Calculated properties

HSE06 gives Hf on W's site beside O on Se's site in free-standing monolayer 2H-WSe2 (remark: such sites, shapes and spins missed their lab check) a d(O–W) to the nearest neighbour at q = 0 of 2.03 Å, a Bader charge of the O atom in charge state 0 of -1.22 e, a spin magnetic moment per supercell, charge state -1 of 1 μ_B, a d(Hf–O) to the nearest neighbour at q = -1 of 2.07 Å, a Bader charge of the Hf atom in charge state -1 of 1.98 e and a d(O–W) to the nearest neighbour at q = -1 of 2.05 Å.